Calculations on Br₅InNa₄(100) surface (space group I4/m) (9.6 Å slab) with LDA (remark: doubtful: it includes the strain energy of another functional's geometry) yield a surface formation energy of 0.24 J/m².
Calculations on F₆Fr₂LuRb(110) surface (space group Fm-3m) (6.8 Å slab) with PBEsol yield a surface formation energy of 0.22 J/m².
Calculations on Co₂GeNSr(100) surface (space group Cmcm) (7.8 Å slab) with vdW-DF3-opt2 (remark: doubtful: it includes the strain energy of another functional's geometry) yield a surface formation energy of 1.64 J/m².
With r2SCAN, we obtain for FeSc₄Zn₃(110) surface (space group P4/mmm) (11.3 Å slab) (remark: doubtful) a surface formation energy of 1.30 J/m².
Calculations on Ag₇Au₄Sb(110) surface (space group C2/m) (11.2 Å slab) with MS1 (remark: doubtful: it includes the strain energy of another functional's geometry) yield a surface formation energy of 0.93 J/m².
Calculations on the (11-20) surface of InGaNAs (space group R3m) (5.6 Å film) with r2SCAN+D3(BJ) yield a surface formation energy of 0.64 J/m².
Calculations on CdCu₂S₃SeSi(010) surface (space group Cm) (15.5 Å slab) with r2SCAN-L (remark: doubtful: it includes the strain energy of another functional's geometry) yield a surface formation energy of 0.53 J/m².
Calculations on Ga₅Zr₃(100) surface (space group Cmcm) (8.8 Å slab) with PBEsol yield a surface formation energy of 2.17 J/m².